DFT results

compound  case  functional  remark  thermochemical threshold energy at 0 K [eV]
gas-phase dissociative ionization e⁻ + Ni(OH)(dmap) → Ni(OH) + dmap⁺ (rearranged) + 2 e⁻  dmap: 1-dimethylamino-2-propoxo  r²SCAN-D4//ωB97X-D3(BJ)  not checked against measurements  9.09